[r2SCAN meta-GGA] Al3NiTi2 [#194]: elongation of the equilibrium shape = 1.17, flatness of the equilibrium shape = 1, share of the equilibrium shape on its main form of face = 29 %, mean surface energy of the equilibrium shape = 1.938 J/m², formation energy of a 5 nm particle = -0.323 eV per atom, sphericity of the equilibrium shape = 0.97
[the study of adsorption in HSE06+D4 (starting from r2SCAN's structures)] Hf2GaSb3 [P-4m2], (001) surface: adsorption energy of H by HSE06+D4 = -0.08 eV
[r2SCAN meta-GGA] InRhMg3 [#63], (170) surface: surface energy = 1.1 J/m²
[r2SCAN meta-GGA] AlZn2Ta [#123], (111) surface: adsorption energy of whole CH4 in r2SCAN = -0.12 eV
[HSE06 hybrid DFT] Bi3NbO7 [C2221]: volume = 15 Å³ per atom
[r2SCAN meta-GGA] L10 NiFe: shear modulus = 83 GPa, Young's modulus = 219 GPa
[r2SCAN+rVV10] GaCdSbSe [#29]: density = 5.61 g/cm³, energy above competing phases = 27 meV/atom, cohesive energy = 2.90 eV/atom
[HSE06 hybrid DFT] ZrMnO3 [#148]: largest atomic moment = 4.24 μB, magnetisation = 0.00 T, lead of parallel spins over the best other order = -16 meV per magnetic atom
[r2SCAN meta-GGA] Nb8AgLi3O22 [#1], (011) surface (remark: perhaps lowered by a distortion): surface energy = 0.8 J/m²
[r2SCAN+rVV10] GeSi2Se6 [#15], (20-1) surface: surface energy = 0.3 J/m²
[r2SCAN meta-GGA] PbAgEr [#216]: volume = 26 Å³ per atom
[r2SCAN meta-GGA] Zn8Ni4Y [#139], (110) surface, spin-restricted: work function = 4.2 eV
[r2SCAN+rVV10] GaIn4AgSe8 [#111]: energy of formation = -0.6 eV per atom
[r2SCAN+rVV10] GaCu2Sr [#166], face: (0 0 1): surface energy of the lowest termination of (001) = 0.55 J/m², work function of the lowest termination of (001) = 3.13 eV
[r2SCAN+rVV10] Mg3Sc4 [#139] (remark: the magnetic order is undecided): largest atomic moment = 0.35 μB, magnetisation = 0.03 T, size of the spin polarisation at Fermi level = 21 %
[r2SCAN+rVV10] Eu2CdTl [Fm-3m]: net moment = 0.0 μB per atom
[r2SCAN meta-GGA] Al7Gd8SiO24 [#2], (20-3) surface: surface energy = 1.5 J/m²
[DFT (PBEsol)] Zr2PbO2 [#139]: energy of formation = -2.1 eV per atom
[r2SCAN meta-GGA] HgCd4O5 [I4/m] (remark: 99% if the elements aren't told apart): share of the equilibrium shape on its main form of face = 67 %
[r2SCAN meta-GGA] InPt5Mn [#123]: shear modulus = 69 GPa, Young's modulus = 183 GPa
[HSE06 hybrid DFT] SiBr2Cl [C2/m]: computed band gap = 5.4 eV
[G₀W₀@r2SCAN (with r2SCAN's spin-orbit coupling added)] BiGaO3 [Pcca]: computed least direct gap by G0W0 with spin-orbit coupling = 3.38 eV, computed excess of the least direct gap over the band gap by G0W0 with spin-orbit coupling = 0.08 eV
[optB88-vdW] Ba4O3 [R-3m]: density = 5.47 g/cm³, energy above competing phases = 52 meV/atom, states at Fermi level = 0.43 per eV per atom
[r2SCANh] Sn15MnO32 [#69]: volume = 12 Å³ per atom
[r2SCAN, of the electrons alone, at long wavelengths] Cu2SrGeS4 [#154]: refractive index = 2.637, birefringence = 0.007
[r2SCAN, without spin-orbit coupling, over all directions] MgCdO2 [P3m1]: mean electron mass = 0.27 electron masses
[r2SCAN meta-GGA] GaMn3Cr2 [#164]: bulk modulus = 87 GPa
[derived from HSE06, and from the study of doping limits (r2SCAN+rVV10, against HSE06's band edges)] MgCd2Te3 [Cc]: span between the two doping limits = 2.08 eV
[r2SCAN meta-GGA] Cr2GeO6 [P42/mnm], (110) surface: work function = 6.5 eV
[r2SCAN+rVV10] WVSe4 [#187] (remark: the magnetic order is undecided): largest atomic moment = 1.03 μB, magnetisation = 0.09 T, size of the spin polarisation at Fermi level = 37 %, lead of parallel spins over the best other order = 0.0 meV per magnetic atom
[HSEsol] ordered MgSn0.9375Si0.0625AsP [#5]: volume = 25 Å³ per atom
[r2SCAN meta-GGA] Mo6SmSe4S4 [#1] (remark: 4f moments left out; the magnetic order is undecided): largest atomic moment = 0.22 μB, magnetisation = 0.00 T, lead of parallel spins over the best other order = -6 meV per magnetic atom